We ran HSE06 on r2SCAN+rVV10 geometries on a free-standing (101) film of 6 cation layers cut from polar orthorhombic (Pmn21) HfO2 (indexed on a 3.4 × 5.1 × 3.8 Å cell, with 2 H2O taken up on each face per 26 Å² cell, faces named by its polarization as cut) (remark: not checked against measurements) and found that its bulk energy difference ΔE, parent phase minus monoclinic (P21/c) phase is 135.6 meV per cation.